DFT results

## Au1 In1 Zr1 (No. 216)
HSE results
calculated lowest direct bandgap: 0.89 eV
bandgap calculated with spin–orbit coupling (SOC): 0.59 eV

## Zn2Ni3SbO8 (P4332), (100) surface
r²SCAN results
remark: may be polar
surface energy γ: 1.33 J m⁻²

## Bi16 Ge1 O40 Zr7 (No. 8)
r2SCANh results
atomic volume: 13.2 Å^3/atom

## Ba2 Hg1 Ni2 (No. 65)
r²SCAN results
remark: the magnetic order is undecided
total magnetic moment per atom: 0.00 μ_B/atom

## Ag2 Be1 Se4 Si1 (No. 82)
DD-r2SCANH with spin-orbit coupling results
DD-r²SCANH Eg(min. direct) − Eg(fundamental): 0.01 eV

## ordered Sn0.75Ge0.25O2 (No. 71), P interstitial
a hydrogen-like model (on r2SCAN's band mass) results
remark: a hydrogen-like estimate
donor energy level below the bottom of the conduction band: 0.02 eV

## Ag16 In15 Ru1 Se8 Te24 (No. 1)
r2SCAN+rVV10 results
remark: the magnetic order is undecided
largest atomic magnetic moment: 0.52 μB
spontaneous magnetization: 0.01 T
energy of the lowest non-ferromagnetic order relative to the ferromagnetic state: 0.0 meV per magnetic atom

## pyrochlore yttrium dititanate
derived from a search for surface states (r2SCAN) results
semilocal Eg(surface)/Eg(bulk): 94 %